r2SCAN run on H2 K1 O4 V1 [P212121] finished: theoretical density = 2.42 g cm⁻³, ΔE vs. competing phases = 29 meV atom⁻¹, cohesive energy = 4.65 eV per atom
r2SCAN run on Hf3Sn2N2 (hafnium tin nitride) [R-3m], (0001) surface plane, slab: large finished: H adsorption energy (r2SCAN) = 0.13 eV